First-principles data

With AM05, we obtain for BaPbRu2O6 (space group Imm2) an average volume per atom of 12.5 Å³ per atom.